Simulation summary

## c-AsB, C_i diffusion, path: the lowest for long-range travel, charge -2
DFT (r2SCAN) results
remark: an unconfirmed saddle; not checked against measurements
migration barrier: 1.47 eV
migration volume ΔVm = ∂Em/∂P: -0.2 Å^3
strain derivative of the migration barrier for biaxial strain in the (001) plane (tensile positive), minimum over orientations: -56 meV/%
dE_m/dε for in-plane biaxial strain, (001) plane (ε > 0 in tension, max. over orientations): 119 meV/%
smallest signed change in migration barrier per unit tensile strain over all orientations, uniaxial stress along [110]: -60 meV/%
upper limit over orientations of the slope of hopping barrier versus tensile strain, uniaxial loading along [110]: 128 meV/%

## bare (101) surface of anatase TiO2, C atom (bonded to 3 H and Al; C-Al 1.95 Å) of intact adsorbed AlMe2Cl, coverage 0.86 per nm²
PBEsol ΔSCF on r2SCAN+rVV10 geometries results
remark: not checked against measurements
C 1s photoelectron binding-energy shift ΔEb, taking C bonded to 3 H and Al in gaseous AlCl(CH3)2 as zero: -1.64 eV